PET-OMAD-S (machine-learned potential) run on D022 TiAl3, at 1.5 GPa finished: atomic volume = 15.4 Å3/atom